DFT results

## Sc$_2$InN (#166)
PBEsol results
density of states within about 0.2 eV of the Fermi level: 0.524 states/eV per atom
mean Fermi velocity: 4.513 10⁵ m/s
shear modulus (Hill average): 69.98 GPa
Young's modulus (Hill average): 172.6 GPa
elastic constant C11: 220.7 GPa
elastic constant C12: 61.74 GPa